First-principles data

H* on W-precovered, Si-terminated tetragonal WSi$_{2}$(112) (18.5 W/nm²), cell cross-section 1.24 nm^2 / rev-vdW-DF2 (remark: the layer is metastable) / minimum adsorbate–surface H–W distance: 1.88 angstrom
GeH$_{4}$ adsorbed on W(110)-(2×1)-O with 0.5 ML O in threefold hollows, molecular adsorption, coverage 0.88 nm⁻² / rev-vdW-DF2 (remark: at best metastable, as a reacted form is lower in r2SCAN+rVV10) / shortest H-W bond length between adsorbate and surface: 1.95 angstrom